Calculated properties

formula, symmetry, case, functional, remark, result
InSbO3, R3m, "(11-20) facet, 5.9 Å film", PBEsol, -, average nearest-neighbor distance ⟨d_NN⟩ 2.001 Å; distance between the top and bottom atomic planes of the slab 5.053 Å; shortest interatomic distance 1.945 Å
Ti6CN, P-31c, "point defect N_C⁰, 48-atom cell, from the pure elements", r2SCAN+rVV10, -, energy of formation -2.45 eV
ZrCuGe, Pnma, -, r2SCAN, -, a-axis length 6.561 Å; b-axis length 3.995 Å; lattice constant c 7.377 Å
BiSb5Se9, P31m, -, r2SCAN+D3(BJ), -, formation energy from the elements -0.30 eV atom⁻¹
SrTi4O8, R-3m, -, TM, -, density of states within about 0.4 eV of the Fermi energy 0.583 states/eV per atom
In3SeF7, P3m1, -, rev-vdW-DF2, -, computed band gap E_g 2.35 eV
Ag2CrBr6, R-3, -, rev-vdW-DF2, doubtful: the smearing may have much effect on the result, net magnetic moment μ 0.23 μ_B/atom
Ca3Co4Ga2, C2/m, -, r2SCAN+SOC, -, density of states within about 0.2 eV of the Fermi energy 0.389 states/eV per atom; maximum atom-resolved spin moment 1.409 Bohr magnetons; maximum absolute site-resolved orbital moment m_orb 0.060 Bohr magnetons